Simulation summary

Compound  Space group  Functional  Result
La$_{3}$B$_{2}$N$_{3}$  P2/m  DFT-r2SCAN  formation enthalpy -1.32 eV atom⁻¹
TiZn$_{2}$ON$_{2}$  Cmc2$_{1}$  DFT-r2SCAN  elastic stiffness constant C$_{11}$ 184 GPa; elastic stiffness constant C$_{12}$ 82.1 GPa; elastic stiffness constant C$_{13}$ 90.7 GPa; elastic stiffness constant C$_{22}$ 196 GPa; elastic stiffness constant C$_{23}$ 111 GPa; elastic stiffness constant C$_{33}$ 257 GPa
ZrNp$_{3}$Rb$_{3}$Se$_{8}$  R$\bar{3}$m  r2SCAN+rVV10  magnitude of C$_{Q}$(Zr) 0.206 MHz; highest Zr NQR frequency 0.062 MHz
Sn$_{2}$AlTlF$_{8}$  P$\bar{1}$  DFT-r2SCAN  minimum Al–F interatomic distance 1.80 Å; minimum Sn–F interatomic distance 2.17 Å; minimum Tl–F interatomic distance 2.84 Å